Compound  Space group  Case  Method  Remark  Result
MoNi2Si3 (molybdenum nickel silicide)  #160  -  DFT (r2SCAN)  -  lattice parameter along the a axis 3.741 Å; c 20.21 Å
(110)-oriented intermetallic Ti3MnPd4 surface  #123  4.4 Å film  DFT-PBEsol  doubtful  computed band gap E_g 0.00 eV
La5PbSiO12  #5  -  DFT (r2SCAN)  -  E_f -3.03 eV/atom
SrMgAg2Zn2  P-3m1  -  PET-MAD-S 1.6 (machine-learned potential)  -  E_f -0.24 eV/atom